Calculated properties

Within HSE06, Al(Ni) (q = 0) (site 1 of 2) in Co₂PtNi₂Al₅ (space group P4mm) (40-atom supercell) is found to have an electronic DOS in a window of about ±0.4 eV centered on the Fermi energy of 0.284 states/eV per atom. Within r2SCAN, Hf₂FeCoNi₅ (space group P-1) is found to have a net spin moment of 0.53 μB/atom. La₃RhAu (space group Cmcm) was studied in BEEF-vdW (remark: doubtful: it includes the strain energy of another functional's geometry), where its E_f equals -0.66 eV per atom. Mn2FeSi (space group I4/mmm) was studied in r2SCAN (remark: doubtful: the cell may not be fully relaxed), where its largest local spin magnetic moment μ_spin equals 3.176 Bohr magnetons. Within r²SCAN-L, W3VSe5Te3 (space group Pm) is found to have a computed electronic band gap of 0.00 eV. Within HISS, Cd(Ni) in NiTa₂O₆ (space group P4₂/mnm) (1 of 4 replaced) is found to have a computed widest band gap in the vicinity of the Fermi level of 5.191 eV, a computed energy separation between the highest filled and lowest empty states of 5.191 eV, a total spin moment per cell of 6 Bohr magnetons and a largest local spin magnetic moment μ_spin of 1.788 Bohr magnetons. A (001) film of YAl (about 11 Å thick, with In for the outermost Al) was studied in r2SCAN, where its work function equals 3.60 eV. A (10-10) film of WTi2O6 (about 13 Å thick (on the ordered crystal's own axes), with V for the outermost Ti) was studied in LDA+U, where its computed electronic band gap equals 0.00 eV. In8N3As5 (space group I-4m2) was studied in AM05, where its electronic DOS in a window of about ±0.4 eV centered on the Fermi energy equals 0.217 states/eV per atom. Within rVV10, a sheet of HfVSe4 (space group P21/m) (2 layers) is found to have an electronic DOS in a window of about ±0.2 eV centered on the Fermi energy of 0.421 states/eV per atom, a spin polarization ratio near the Fermi energy of 74.01 % and a largest local spin magnetic moment μ_spin of 1.176 Bohr magnetons. V(W) (q = 0) in WMoAl₂ (space group P4mm) (pure-element reservoirs, 32-atom supercell) was studied in PBEsol, where its defect formation enthalpy ΔHf equals 2.69 eV. Within HSE06, the (10-10) surface of La2Pd3Zn6 (space group P-62m) (6.6 Å film) is found to have a work function of 3.34 eV. A sheet of Mo₂SeS₃ (space group Pm) (1 ML) was studied in mTASK (remark: doubtful), where its EA equals 4.04 eV. Sr2VInAl2S8 (space group P-42m) was studied in SCAN, where its computed electronic band gap equals 1.33 eV. Within r²SCAN+SOC, Ag₄AlGa₃Se₈ (space group P1) is found to have an electron effective mass of 0.12 mₑ. Within HSE06, the (001) surface of Ba4PdAu (space group C2/c) (12.7 Å film) is found to have a work function of 2.34 eV.